Formula	Symmetry	Case	observed	Functional	Result
body-centered cubic Li	-	initialized in the I-43d phase	density = 0.534 g/cm³ (at STP), a = 3.509 Å (bcc, 293 K)	DFT (PBEsol)	density 0.572 g/cm³; mean distance to the nearest neighbour 2.969 Å; lattice constant a 3.428 Å; shortest distance from Li to another atom 2.969 Å
tetragonal Pb2ZrTiO6	I4/m	-	-	DFT (PBE)	density 8.021 g/cm³; mean distance to the nearest neighbour 2.137 Å; lattice constant a 5.727 Å; lattice constant c 8.199 Å; mean distance from the Pb site to its 12 nearest neighbours 2.882 Å
tetragonal Co2AgAl2	I4/mmm	-	-	DFT (PBE)	density 6.840 g/cm³; mean distance to the nearest neighbour 2.534 Å; lattice constant a 2.859 Å; mean distance from the Ag site to its 14 nearest neighbours 2.952 Å
hexagonal VN	P6_3/mmc	P = 9 GPa	VN (B1 rock-salt, Fm-3m) at ambient pressure: density = 6.102 g/cm³ (calculated from X-ray lattice constant)	DFT (PBEsol)	density 6.557 g/cm³; mean distance to the nearest neighbour 2.033 Å; shortest distance from V to another atom 2.033 Å
orthorhombic Li2NiAs2	Cmcm	-	-	DFT (PBE)	density 4.390 g/cm³; mean distance to the nearest neighbour 2.527 Å; lattice constant a 5.393 Å; lattice constant b 12.72 Å; lattice constant c 4.906 Å; mean distance from the Li site to its first shell of neighbours 3.075 Å
B2 TiRu	Pm-3m	-	a = 3.06 Å (CsCl type)	DFT (PBE)	density 8.459 g/cm³; mean distance to the nearest neighbour 2.668 Å; lattice constant a 3.081 Å; mean distance from the Ti site to its 8 nearest neighbours 2.668 Å
hexagonal NbCr4MoC6	P-6m2	-	-	DFT (PBEsol)	density 7.206 g/cm³; mean distance to the nearest neighbour 2.063 Å; lattice constant a 2.789 Å; lattice constant c 16.04 Å; mean distance from the Cr site to its 6 nearest neighbours 2.046 Å
hexagonal NbWCo6	P-6m2	AFM, alternating (0001) planes	-	DFT (PBE)	density 11.17 g/cm³; mean distance to the nearest neighbour 2.484 Å
SrFeOTe	Cmcm	-	-	DFT (PBEsol)	density 5.506 g/cm³; mean distance to the nearest neighbour 2.244 Å; lattice constant a 4.472 Å; lattice constant b 19.13 Å; lattice constant c 4.048 Å; mean distance from the Fe site to its 3 nearest neighbours 1.979 Å
tetragonal TaHfC2	P4/mmm	-	Ta0.5Hf0.5C (alloy, rock salt, Fm-3m): density = 13.6 g/cm³ (X-ray diffraction)	DFT (PBEsol)	density 13.83 g/cm³; mean distance to the nearest neighbour 2.254 Å; lattice constant a 3.196 Å; lattice constant c 4.508 Å; mean distance from the Hf site to its 6 nearest neighbours 2.258 Å
Pd3Fe	R-3m	-	-	DFT (PBEsol)	density 11.14 g/cm³; mean distance to the nearest neighbour 2.620 Å; lattice constant a 2.720 Å; lattice constant c 26.18 Å; mean distance from the Pd site to its 12 nearest neighbours 2.722 Å
rhombohedral Zr2VWMn4	R-3m	-	-	DFT (PBEsol)	density 9.641 g/cm³; mean distance to the nearest neighbour 2.593 Å; lattice constant a 4.266 Å; lattice constant c 20.88 Å; mean distance from the Zr site to its 14 nearest neighbours 2.785 Å
CdZnS2	P-4m2	-	-	DFT (PBEsol)	density 4.605 g/cm³; mean distance to the nearest neighbour 2.380 Å; lattice constant a 3.928 Å; lattice constant c 5.654 Å; shortest distance from Cd to another atom 2.508 Å
cubic perovskite RbMnF3	Pm-3m	+1% uniaxial strain along [110]	unstrained RbMnF3 (Pm-3m): density = 4.356 g/cm³ (single crystal)	DFT (LDA)	density 4.666 g/cm³; mean distance to the nearest neighbour 2.230 Å; shortest distance from Rb to its first shell of neighbours 2.902 Å; longest distance from Rb to its first shell of neighbours 2.943 Å; mean transverse strain -0.312 %
tetragonal Ta2O5	I4/mmm	-	Ta2O5 (orthorhombic): density = 8.27 g/cm³	DFT (PBEsol)	density 5.576 g/cm³; mean distance to the nearest neighbour 1.906 Å; lattice constant a 5.241 Å; lattice constant c 9.583 Å; shortest distance from Ta to another atom 1.884 Å
monoclinic Sn6TeS2Se3	Cm	-	-	DFT (PBE)	density 5.255 g/cm³; mean distance to the nearest neighbour 2.789 Å; lattice constant a 17.92 Å; lattice constant b 4.125 Å; lattice constant c 10.84 Å; β of the conventional cell 115.9 °